Calculated properties

polar-oriented Al0.25Ga0.75N with Si3N4 overlayers, N atom (bonded to 3 Si at 1.65 to 2.01 Å; 1.6 Å from the defect's centre; 3.7 Å into the amorphous Si3N4 from the interface at the N face (000-1) of Al0.25Ga0.75N) at an N vacancy (charge +1; 2.3 Å into the amorphous Si3N4 from the interface at the N face (000-1) of Al0.25Ga0.75N) in a stack; PBEsol ΔSCF on HSE06 geometries (remark: atoms' shifts narrowly missed their lab check; one small model of the interface; includes a wider rearrangement of the stack; a bond of the stack has broken; a lower structure may be missing; includes this model's interface dipole); shift in the nitrogen 1s core-electron binding energy from its mean inside the pristine Al0.25Ga0.75N: -0.07 eV; initial-state contribution to the N 1s core-level shift relative to the mean line position inside defect-free Al0.25Ga0.75N: -0.67 eV; N 1s final-state shift vs. the average peak position in the interior of the pristine Al0.25Ga0.75N: 0.60 eV